When the gas-phase silylation WH2Cp2 + SiH2Cl2 → WH(SiHCl2)Cp2 + H2 is calculated with ωB97X-D3(BJ), the W-H distance (reacting bond in the first reactant) is 1.70 Å, the W-H Mayer bond order (reacting bond in the first reactant) is 0.90, the Hirshfeld charge on the W in the first reactant is 0.17 e, the H-Si distance (reacting bond in the second reactant) is 1.47 Å and the H-Si Mayer bond order (reacting bond in the second reactant) is 0.94.